With DFT (r2SCAN), we obtain for the Mo(110)/Ta2ON/Mo(110) heterostructure with bcc Mo and a melt-and-quench Ta2ON layer of about 10 Å (the lowest in energy of 3 small samples, listed from the bottom up, close-packed rows parallel) (remark: a learned potential made the glass; the film is partly ordered) a mean Bader charge of the interlayer's N atoms of -1.67 e, a mean Bader charge of the interlayer's Ta atoms of 1.47 e and a mean Bader charge of the interlayer's O atoms of -1.30 e. Calculations on the fcc Ir(111) / 3.5 N atoms per nm² / fcc Ir(111) junction (listed from the bottom up, close-packed rows parallel, the two leads aligned) with DFT (r2SCAN) (remark: an idealized interface) yield a mean Bader charge of the interlayer's N atoms of -0.93 e and a shortest N-Ir distance of 1.90 Å. Calculations on the hcp Ru(0001) / about 10 Å of melt-quenched Ta3SiN2 / hcp Ru(0001) junction (the lowest in energy of 3 small samples, listed from the bottom up, close-packed rows parallel) with DFT (r2SCAN) (remark: a learned potential made the glass) yield a mean Bader charge of the interlayer's N atoms of -1.70 e, a mean Bader charge of the interlayer's Ta atoms of 1.45 e and a mean Bader charge of the interlayer's Si atoms of -0.27 e. Calculations on the bcc Mo(110) / 7.2 N atoms per nm² / hcp Ru(0001) junction (listed from the bottom up, matched at 14:15 surface cells, strained by up to 1.4%, each crystal's close-packed rows turned from the last one's by 11°) with DFT (r2SCAN) (remark: an idealized interface) yield a mean Bader charge of the interlayer's N atoms of -1.49 e, a shortest N-Mo distance of 2.00 Å and a shortest N-Ru distance of 3.40 Å.